Q: What does r²SCAN give for monoclinic Sr4Y2(Se2)(P2Se6)Se4 (P21)?
A: The cell volume per atom is 30.5 Å³/atom.

Task: estimate the r²SCAN result for monoclinic ScSiO3 (C2/m).
Answer: formation energy per atom -3.28 eV atom⁻¹